DFT results

tetragonal Cs4Li4Te3S (I4mm, no. 107); GGA-PBEsol (remark: doubtful); conduction-band effective mass 0.73 m_0
monoclinic CoSr2I6 (C2/m, no. 12); rVV10; enthalpy of formation -1.46 eV per atom
orthorhombic SiC (Imm2, no. 44), +3% biaxial strain in the (001) plane; PET-OMat-S+D3(BJ) (machine-learned potential); strain energy per atom 30.71 meV per atom; direction-averaged in-plane stress σ_ip (positive for tension) 13.06 GPa
NbO2At (Cmcm); r2SCAN+D3(BJ); enthalpy of formation -2.21 eV per atom
tetragonal Sc2Ru4ZnGa (P4/mmm, no. 123); GGA-PBEsol; elastic tensor component C33 241.0 GPa; elastic tensor component C44 82.87 GPa; Voigt-Reuss-Hill Poisson ratio ν_VRH 0.339; polycrystalline longitudinal sound velocity 5.453 km s⁻¹; aggregate shear-wave velocity V_S 2.691 km s⁻¹; Debye temperature Θ_D from the average sound velocity 368.9 K
trigonal TiSi2C3 (P3m1, no. 156), +1% biaxial strain in the (10-10) plane; HSE; computed smallest valence-to-conduction band gap at the same k-point 2.027 eV
trigonal ZrSn2S3Se3 (P3m1, no. 156), +0.75% uniaxial strain along [11-20]; DFT-LDA; volume 23.0 Å3/atom
Sn3Ge3S3Te2Se (Cm); DFT-LDA (remark: doubtful); conduction-band effective mass 0.26 m_0
YTeI (Pmmn); DFT-LDA; computed VBM–CBM gap 1.28 eV
Ta3Zr2CN4 (P3m1), on the lattice of Ta3Nb2CN4; SCAN; electronic density of states near the Fermi level (within about 0.2 eV) 0.465 states/eV per atom
WRh4Al3 (P4/mmm); HSE; enthalpy of formation -1.05 eV per atom
elpasolite-type Rb2NaAlF6; mBJ; computed smallest valence-to-conduction band gap at the same k-point 10.84 eV
trigonal AgTlGeH6 (P312, no. 149); SevenNet-l3i5 (machine-learned potential) (remark: without LO-TO splitting); highest optical phonon frequency at Γ 1189 cm^-1
orthorhombic LuVO4 (Cmcm, no. 63); HSE06+BSE (remark: doubtful); E_b (lowest direct exciton) 1.337 eV; energy of the first bright exciton 3.755 eV; BSE refractive index at 589 nm 2.074
monoclinic Zr2FeGe (P21/m, no. 11); GGA-PBEsol; enthalpy of formation -0.58 eV per atom
Zr2InMg (P4/mmm); PET-OMAD-S (machine-learned potential); lowest zone-center optical phonon frequency (negative if imaginary) 110.8 cm^-1
tetragonal YFe2GeSi (I4mm, no. 107); r2SCAN+SOC (remark: doubtful: the cells may be in different spin or electronic states, so their differences needn't come from the stated change); magnetization M 0.33 Bohr magnetons per atom
trigonal In3Ga3P4Sb2 (P3m1, no. 156), +3% shear strain between [11-20] and [1-100]; r²SCAN; average nearest-neighbor distance 2.490 Å; smallest first-neighbour distance of gallium 2.357 Å; maximum first-shell bond length around gallium 2.654 Å
cubic Lu2Pb2O7 (Fd-3m, no. 227); HSE; computed smallest valence-to-conduction band gap at the same k-point 2.220 eV
tetragonal PtCu2Al (P4/mmm, no. 123); MS-B86bl; enthalpy of formation -0.53 eV per atom
Zn2Sn2SSe2Te (Pmm2); HSE; electronic density of states near the Fermi level (within about 0.2 eV) 0.196 states/eV per atom
orthorhombic MoRuNi2 (Pmm2, no. 25); mTASK; electronic density of states near the Fermi level (within about 0.2 eV) 0.869 states/eV per atom; Fermi-surface average of v_F 2.996 10⁵ m/s
orthorhombic NbNi (Cmcm, no. 63); GGA-PBEsol; incompressibility 206 GPa
trigonal NaCaLaF6 (P3, no. 143); GGA-PBEsol; ε(0) 10.1
monoclinic HgZn5S4Te2 (Cm, no. 8); GGA-PBEsol; conduction-band effective mass 0.10 m_0
triclinic AgSeO3 (P-1, no. 2); r2SCAN+D3(BJ) (remark: doubtful: it relaxed to a cell whose proportions differ from the given one's by over 8%); computed VBM–CBM gap 0.09 eV
tetragonal Mg2Zn3S5 (I-4m2, no. 119); WC; enthalpy of formation -1.14 eV per atom
GaSb3Se4Te2 (R3m), +0.8% biaxial strain in the (0001) plane; HSE; computed VBM–CBM gap 0.21 eV
cubic MgHg3Se4 (P-43m, no. 215); vdW-DF-C09 (remark: doubtful: it includes the strain energy of another functional's geometry); formation energy referenced to the F-43m phases of MgSe and HgSe 10.65 meV per atom
orthorhombic AlB2N3 (Imm2, no. 44), -1% biaxial strain in the (010) plane; DFT-LDA; computed smallest valence-to-conduction band gap at the same k-point 3.136 eV
ZrGeO4 (Cmmm), -0.75% biaxial strain in the (001) plane; GGA-PBEsol; lowest zone-center optical phonon frequency (negative if imaginary) 112.4 cm^-1
Ga4Al2As3P3 (P3m1); GGA-PBEsol (remark: doubtful); ε(0) 12.6